Simulation summary

gaseous Ga2(C5H9O2)2(C4H9)4 in the saturated vapor over solid Ga2(C5H9O2)2(C4H9)4 (C5H9O2 has SMILES [O-]CC1CCCO1, C4H9 has SMILES [CH2-]C(C)C) (molecular solid of P1̄ symmetry, primitive cell containing 1 formula unit, packing assumed from the corresponding aluminum compound) was studied in PBE0-D4//rev-vdW-DF2 (remark: the same calculation in rev-vdW-DF2 missed its lab check on differences between like compounds; melting and decomposition are ignored; this method overstates metal-organics' vapor pressures, on average over tenfold), where its molar fraction at a saturation vapour pressure of 1 Torr equals 1. Within PBE0-D4//rev-vdW-DF2, gaseous AlC7H16N in the saturated vapor over solid Al2(C5H10N)2(Me)4 (C5H10N has SMILES [NH-]C1CCCC1) (molecular solid, SG P41212, 4 f.u./primitive cell) (remark: the same calculation in rev-vdW-DF2 missed its lab check on differences between like compounds; melting and decomposition are ignored; this method overstates metal-organics' vapor pressures, on average over tenfold) is found to have a molar fraction at a saturation vapour pressure of 1 Torr of 2.8e-11. Within r2SCAN+rVV10//rev-vdW-DF2, gaseous ZnC10H15 in the saturated vapor over solid Zn2(C5Me5)2 (P1̄ molecular crystal with 2 formula units in the primitive unit cell) (remark: the same calculation in rev-vdW-DF2 missed its lab check on differences between like compounds; melting and decomposition are ignored; a very soft mode may overstate the entropy and pressure) is found to have a molar fraction at a saturation vapour pressure of 1 Torr of 3.8e-11.